{"compound": "Ni3CuCa8", "space_group": "Pm, no. 6", "method": "DFT (r2SCAN)", "lattice constant a [Å]": 6.019, "lattice constant b [Å]": 4.035, "lattice constant c [Å]": 14.51, "density [g/cm³]": 2.639, "mean distance to the nearest neighbour [Å]": 2.738, "β of the conventional cell [°]": 90.01}
{"compound": "Zn6NAsBi2", "space_group": "Fm-3m, no. 225", "method": "hybrid DFT (HSE06)", "density of states within about 0.2 eV of the Fermi level [states/eV per atom]": 0.212}
{"compound": "TaZrYO6", "space_group": "P-31c, no. 163", "method": "DFT (PBEsol)", "theoretical band gap [eV]": 4.01}
{"compound": "thortveitite-type Co2P2O7", "system": "parallel spin alignment", "method": "DFT (PBEsol)", "lattice constant a [Å]": 6.448, "lattice constant b [Å]": 8.118, "lattice constant c [Å]": 4.556, "density [g/cm³]": 4.163, "mean distance to the nearest neighbour [Å]": 1.622}
{"compound": "AlMn6Ge", "space_group": "P-6m2, no. 187", "method": "MACE-MPA-0 (machine-learned potential)", "remark": "not the ground state", "formation energy [eV per atom]": -0.11}
{"compound": "BaCa3Sn2Sb4", "space_group": "C2", "method": "mBEEF", "density of states within about 0.2 eV of the Fermi level [states/eV per atom]": 0.352}
{"compound": "InCo2Mn", "space_group": "Fm-3m, no. 225", "method": "DFT (r2SCAN)", "volume [Å³ per atom]": 13.5}
{"compound": "triclinic WCuO4", "system": "under uniaxial strain of +3% in the [001] direction", "method": "rSCAN", "theoretical band gap [eV]": 0.00, "experimental value": "unstrained WCuO4 (P-1): band gap 2.3 eV"}
{"compound": "PtNa2C6N6", "space_group": "P-31m, no. 162", "method": "AM05", "remark": "doubtful", "mean electron effective mass [electron masses]": 3.09}
{"compound": "CrW3O12", "space_group": "Cm, no. 8", "method": "DFT (PBEsol)", "volume [Å³ per atom]": 13.6}
{"compound": "Sr2MgTe3", "space_group": "P-3m1", "system": "P-3m1 order with 33% unlike pairs", "method": "DD-r2SCANH", "theoretical band gap [eV]": 2.77}
{"compound": "Ag2Cs4PAs", "space_group": "Amm2, no. 38", "method": "MS2", "remark": "doubtful: it includes the strain energy of another functional's geometry", "formation energy [eV per atom]": -0.34}
{"compound": "CuK5O2Te", "space_group": "P4/mmm, no. 123", "method": "DFT (PBEsol)", "volume [Å³ per atom]": 28.2}
{"compound": "Ta8CP3", "space_group": "P422, no. 89", "method": "GAM", "formation energy [eV per atom]": -0.55}
{"compound": "1T-PdSe2", "system": "under uniaxial strain of +1% in the [1-100] direction", "method": "DFT (PBEsol)", "density of states within about 0.2 eV of the Fermi level [states/eV per atom]": 0.409, "mean Fermi velocity [10⁵ m/s]": 5.695, "energy relative to the unstrained cell [meV/atom]": 0.409, "uniaxial stress, positive in tension [GPa]": 0.920}
{"compound": "NiAu5Sb", "space_group": "P4/mmm, no. 123", "method": "DFT (r2SCAN)", "remark": "doubtful", "transverse speed of sound in a polycrystal [km/s]": 1.216, "elastic Debye temperature [K]": 154.7}